{"compound": "LaZrAg2Sb2", "space_group": "P-3m1", "method": "AM05", "density of states within about 0.2 eV of the Fermi level [states/eV per atom]": 0.484}